Formula	Space group	Case	Functional	Remark	ΔH<sub>f</sub> [eV/atom]
Ag2ZnF5	Cmcm	-	hybrid DFT (HSE06)	doubtful: it includes the strain energy of another functional's geometry	-1.52
Hf<sub>2</sub>GaC (hafnium gallium carbide)	R-3m, no. 166	-	DFT (r2SCAN)	-	-0.85
SrIr<sub>2</sub>O<sub>6</sub> (strontium iridium oxide)	P-31m, no. 162	-	MACE-MPA-0 (machine-learned potential)	-	-1.45
Mg-Sc-In compound MgSc<sub>3</sub>In<sub>2</sub>	P-3m1, no. 164	-	DFT (r2SCAN)	-	-0.43
Pb<sub>3</sub>GeSe<sub>4</sub>	C2/m, no. 12	-	r2SCAN+rVV10	-	-0.38
YbPd2Si	Pnma	-	DFT (r2SCAN)	-	-0.93
Ba2SrAg	R3m	-	vdW-DF3-opt2	doubtful: it includes the strain energy of another functional's geometry	-0.07
TaNb4V2N7	P-6m2	-	hybrid DFT (HSE06)	-	-1.24
Ti<sub>4</sub>Rh<sub>2</sub>Pt<sub>2</sub>CuAg<sub>3</sub>Al<sub>4</sub>	I-42m, no. 121	-	hybrid DFT (HSE06)	-	-0.65
Sr<sub>2</sub>CaPdAl<sub>3</sub>Ge<sub>2</sub>	Amm2, no. 38	-	DFT-LDA	-	-0.64
SrCa<sub>5</sub>S<sub>6</sub> (strontium calcium sulfide)	C2/m, no. 12	-	hybrid DFT (HSE06)	-	-2.32
ordered K<sub>1.75</sub>Li<sub>0.25</sub>O	P-43m, no. 215	-	LAK	doubtful: it includes the strain energy of another functional's geometry	-1.22
Mo2ReSe6	Cm	sheet, 1 layer	r2SCAN+D3(BJ)	-	-0.45
HfFe4Ge6	I-42m	-	PET-OMat-S (machine-learned potential)	-	-0.20
Mg8Ga	I4/mmm	-	WC	doubtful: it includes the strain energy of another functional's geometry	-0.03
Au-Ag-Sn compound AuAgSn<sub>2</sub>	P2<sub>1</sub>/m, no. 11	-	DFT (PBEsol)	-	-0.10
V-Mn-Ru compound V<sub>5</sub>MnRu<sub>4</sub>	P4/mmm, no. 123	-	SevenNet-0 (machine-learned potential)	-	-0.27
Sr3Au2Sn2	C2/m	-	PET-OMat-S (machine-learned potential)	-	-0.71
Y<sub>4</sub>SnC<sub>2</sub>Bi	P-6m2, no. 187	-	r2SCAN+D3(BJ)-ATM	doubtful: it includes the strain energy of another functional's geometry	-0.77
Ca4MgTe5	Immm	-	mBEEF	-	-1.62
Hf<sub>2</sub>ZrPd<sub>4</sub>Si<sub>4</sub> (hafnium zirconium palladium silicide)	Immm, no. 71	-	DFT (PBEsol)	-	-0.95
ordered Cs<sub>0.2</sub>Rb<sub>0.8</sub>F	C2/m, no. 12	-	optPBE-vdW	doubtful: it includes the strain energy of another functional's geometry	-2.87
Cr-Co-Ga compound CrCo<sub>4</sub>Ga<sub>3</sub>	P4/mmm, no. 123	-	optB88-vdW	doubtful: it includes the strain energy of another functional's geometry	-0.15
GeSi<sub>8</sub>C	Cm, no. 8	-	DFT-LDA	doubtful: it includes the strain energy of another functional's geometry	0.12